Relaxed structures from a DFT study of atomic O adsorbed on Si-terminated TaSi2(10-12) precovered with 5.9 O per nm²

They can include metastable forms and reference structures, such as a clean host or a free molecule. Learned potentials proposed many of the starting structures, and made any amorphous part.

A slab (O10Si60Ta27), relaxed in rev-vdW-DF2 with the first 45 atoms held:
97
Lattice="14.3049 0 0 -4.6427 10.6756 0 0 0 22.5" pbc="T T F"
Si 10.787 1.638 6
Si 6.519 2.264 6.038
Si -0.298 5.197 6
Si 9.74 5.822 6.038
Si 2.923 8.755 6
Si -1.344 9.381 6.038
Si 13.721 0.529 6.488
Si 2.636 4.087 6.488
Si 5.857 7.646 6.488
Ta 8.317 0.564 6.88
Si 4.068 1.101 6.86
Ta 11.538 4.123 6.88
Si 7.289 4.66 6.86
Ta 0.454 7.681 6.88
Si 10.509 8.218 6.86
Ta 0.257 3.004 7.31
Ta 3.478 6.563 7.31
Ta 6.698 10.121 7.31
Ta 1.67 0.107 7.74
Ta 4.891 3.665 7.74
Ta 8.112 7.224 7.74
Si 9.069 3.049 7.759
Si -2.015 6.607 7.759
Si 1.205 10.166 7.759
Si 12.182 1.921 8.132
Si 1.098 5.48 8.132
Si 4.319 9.038 8.132
Si 6.761 2.045 8.581
Si 2.493 2.671 8.62
Si 9.981 5.604 8.581
Si 5.714 6.229 8.62
Si -1.103 9.162 8.581
Si 8.935 9.788 8.62
Si 9.695 0.936 9.069
Si -1.389 4.494 9.069
Si 1.831 8.053 9.069
Si 0.042 1.508 9.442
Si 3.263 5.067 9.442
Si 6.483 8.625 9.442
Ta 4.291 0.971 9.461
Ta 7.512 4.53 9.461
Ta 10.733 8.088 9.461
Ta 10.536 3.411 9.891
Ta -0.548 6.97 9.891
Ta 2.672 10.528 9.891
Si 5.039 3.445 10.32
Si 8.276 6.999 10.306
Si -2.802 10.563 10.293
Ta 11.934 0.534 10.404
Ta 0.866 4.12 10.386
Ta 4.081 7.629 10.397
Si 8.182 2.318 10.689
Si 11.37 5.872 10.655
Si 0.342 9.429 10.691
Si 6.005 5.997 11.13
Si 9.183 9.566 11.144
Si 2.716 2.481 11.242
Si 1.71 6.703 11.165
Si 4.893 10.145 11.246
Si 12.82 3.079 11.381
Si 5.695 1.286 11.63
Si 8.839 4.869 11.677
Si -2.235 8.388 11.68
Ta 0.37 1.331 11.98
Ta 3.595 5.011 12
Ta 6.76 8.432 11.986
Si 10.315 1.981 12.096
Si -0.85 5.494 12.082
Si 2.439 9.09 12.09
Ta 3.328 0.184 12.357
Ta 6.516 3.767 12.4
Ta 9.725 7.33 12.416
Ta 7.921 0.909 12.839
Ta 11.067 4.537 12.829
Ta -0.013 8.107 12.865
Si 12.308 0.432 13.25
Si 1.293 5.569 13.222
Si 4.593 7.236 13.157
O 4.616 3.764 13.419
O 1.576 0.17 13.489
Si 6.718 6.127 13.487
O 7.961 7.288 13.506
Si 9.923 9.762 13.479
Si 8.872 3.287 13.635
Si -2.227 6.841 13.674
O 6.612 9.827 13.779
Si 3.784 2.365 13.9
Si 0.984 3.129 13.866
O -0.061 9.861 13.941
Si 4.86 9.931 13.925
Si 5.715 0.469 14.102
Si 12.501 3.095 14.318
O 4.412 8.402 14.407
O 12.198 1.476 14.562
O 2.413 2.863 14.69
O -0.277 3.351 14.948
O 4.849 1.619 14.952

A slab (O10Si60Ta27), relaxed in rev-vdW-DF2 with the first 45 atoms held:
97
Lattice="14.3049 0 0 -4.6427 10.6756 0 0 0 22.5" pbc="T T F"
Si 10.787 1.638 6
Si 6.519 2.264 6.038
Si -0.298 5.197 6
Si 9.74 5.822 6.038
Si 2.923 8.755 6
Si -1.344 9.381 6.038
Si 13.721 0.529 6.488
Si 2.636 4.087 6.488
Si 5.857 7.646 6.488
Ta 8.317 0.564 6.88
Si 4.068 1.101 6.86
Ta 11.538 4.123 6.88
Si 7.289 4.66 6.86
Ta 0.454 7.681 6.88
Si 10.509 8.218 6.86
Ta 0.257 3.004 7.31
Ta 3.478 6.563 7.31
Ta 6.698 10.121 7.31
Ta 1.67 0.107 7.74
Ta 4.891 3.665 7.74
Ta 8.112 7.224 7.74
Si 9.069 3.049 7.759
Si -2.015 6.607 7.759
Si 1.205 10.166 7.759
Si 12.182 1.921 8.132
Si 1.098 5.48 8.132
Si 4.319 9.038 8.132
Si 6.761 2.045 8.581
Si 2.493 2.671 8.62
Si 9.981 5.604 8.581
Si 5.714 6.229 8.62
Si -1.103 9.162 8.581
Si 8.935 9.788 8.62
Si 9.695 0.936 9.069
Si -1.389 4.494 9.069
Si 1.831 8.053 9.069
Si 0.042 1.508 9.442
Si 3.263 5.067 9.442
Si 6.483 8.625 9.442
Ta 4.291 0.971 9.461
Ta 7.512 4.53 9.461
Ta 10.733 8.088 9.461
Ta 10.536 3.411 9.891
Ta -0.548 6.97 9.891
Ta 2.672 10.528 9.891
Si 5.05 3.452 10.315
Si 8.283 7.008 10.306
Si -2.813 10.558 10.295
Ta 11.934 0.53 10.423
Ta 0.872 4.072 10.412
Ta 4.072 7.632 10.4
Si 8.186 2.313 10.684
Si 11.41 5.879 10.667
Si 0.342 9.439 10.696
Si 6.008 6.009 11.125
Si 9.208 9.588 11.144
Si 2.761 2.476 11.216
Si 1.669 6.657 11.222
Si 12.757 3.08 11.253
Si 4.88 10.156 11.257
Si 5.691 1.291 11.625
Si 8.869 4.88 11.673
Si -2.231 8.416 11.672
Ta 0.345 1.372 11.996
Ta 3.577 5.053 11.998
Ta 6.756 8.44 11.984
Si 10.298 1.981 12.084
Si 2.442 9.113 12.101
Si -0.719 5.529 12.164
Ta 3.306 0.204 12.355
Ta 6.553 3.783 12.377
Ta 9.743 7.345 12.407
Ta 11.109 4.553 12.819
Ta 7.902 0.939 12.856
Ta -0.01 8.148 12.873
Si 12.315 0.282 13.202
Si 4.58 7.248 13.153
Si 1.249 3.892 13.318
O 4.721 3.821 13.382
O 1.526 0.257 13.479
Si 6.729 6.145 13.485
O 7.967 7.31 13.497
Si 9.917 9.775 13.496
Si 8.909 3.312 13.648
Si 1.611 6.237 13.633
Si -2.2 6.867 13.665
Si 3.795 2.472 13.783
O 0.021 2.785 13.832
O 6.553 9.786 13.808
Si 4.812 9.931 13.941
Si 12.63 2.959 13.963
O -0.099 9.931 13.953
Si 5.663 0.532 14.119
O 2.409 3.174 14.329
O 12.22 1.424 14.436
O 4.374 8.395 14.406
O 4.74 1.692 14.919
